DFT results

Pb$_3$BiNiNb$_3$O$_{13}$ (Pc) / r²SCAN / net spin moment: 0.0 μB per atom